{"compound": "VMoF6", "space_group": "R-3", "method": "r2SCAN+U", "average phonon frequency of the V atoms [1/cm]": 326, "average phonon frequency of the Mo atoms [1/cm]": 231, "average phonon frequency of the F atoms [1/cm]": 306}
{"compound": "SrIr2O6", "space_group": "P-31m, trigonal", "method": "r2SCAN", "average phonon frequency of the Sr atoms [1/cm]": 124, "average phonon frequency of the Ir atoms [1/cm]": 191, "average phonon frequency of the O atoms [1/cm]": 452}
{"compound": "CsVCl3", "space_group": "P63/mmc", "method": "r2SCAN+U+rVV10", "average phonon frequency of the Cs atoms [1/cm]": 55, "average phonon frequency of the V atoms [1/cm]": 212, "average phonon frequency of the Cl atoms [1/cm]": 173}
{"compound": "Ca4RhO6", "space_group": "R-3c", "method": "r2SCAN", "average phonon frequency ⟨ω⟩ [1/cm]": 311, "first-moment Debye temperature [K]": 596, "largest phonon band gap [1/cm]": 16, "zero-point energy (ZPE) [meV atom⁻¹]": 57.8, "isochoric specific heat capacity (298 K) [kJ/(kg K)]": 0.623}
{"compound": "C4H3AgN2O", "space_group": "P21/c, monoclinic", "method": "r2SCAN+rVV10", "average phonon frequency of the Ag atoms [1/cm]": 88, "average phonon frequency of the C atoms [1/cm]": 885, "average phonon frequency of the O atoms [1/cm]": 464, "average phonon frequency of the N atoms [1/cm]": 707, "average phonon frequency of the H atoms [1/cm]": 1688}
{"compound": "SrCa2SbN", "space_group": "P4/mmm", "method": "r2SCAN", "average phonon frequency of the Sr atoms [1/cm]": 127, "average phonon frequency of the Ca atoms [1/cm]": 167, "average phonon frequency of the Sb atoms [1/cm]": 91, "average phonon frequency of the N atoms [1/cm]": 358}
{"compound": "NiCr3(SO4)6", "space_group": "R3, rhombohedral", "method": "r2SCAN+U", "average phonon frequency of the Ni atoms [1/cm]": 210, "average phonon frequency of the Cr atoms [1/cm]": 310, "average phonon frequency of the S atoms [1/cm]": 667, "average phonon frequency of the O atoms [1/cm]": 515}
{"compound": "ErS2", "space_group": "P21/c, monoclinic", "method": "r2SCAN", "average phonon frequency of the Er atoms [1/cm]": 101, "average phonon frequency of the S atoms [1/cm]": 246}
{"compound": "Eu2FeH6", "space_group": "Fm-3m, cubic", "method": "r2SCAN", "average phonon frequency of the Eu atoms [1/cm]": 93, "average phonon frequency of the Fe atoms [1/cm]": 237, "average phonon frequency of the H atoms [1/cm]": 1063}
{"compound": "double half-Heusler Ti2Ni2InSb", "method": "r2SCAN", "average phonon frequency of the Ti atoms [1/cm]": 222, "average phonon frequency of the Ni atoms [1/cm]": 211, "average phonon frequency of the In atoms [1/cm]": 146, "average phonon frequency of the Sb atoms [1/cm]": 154}
{"compound": "ordered CuInSe1.5S0.5", "space_group": "C2, monoclinic", "method": "r2SCAN", "average phonon frequency ⟨ω⟩ [1/cm]": 149, "first-moment Debye temperature [K]": 285, "largest phonon band gap [1/cm]": 57, "zero-point energy (ZPE) [meV atom⁻¹]": 27.7, "isochoric specific heat capacity (298 K) [kJ/(kg K)]": 0.302}
{"compound": "testibiopalladite (PdSbTe)", "method": "r2SCAN", "average phonon frequency of the Pd atoms [1/cm]": 129, "average phonon frequency of the Sb atoms [1/cm]": 119, "average phonon frequency of the Te atoms [1/cm]": 112}